Calculated properties

| Formula | Symmetry | Functional | Electron band mass [m₀] |
|---|---|---|---|
| Sr2Au2AsPO8 | Amm2 | r²SCAN | 0.45 |
| BiAlO2S | P4mm | GGA-PBEsol | 0.40 |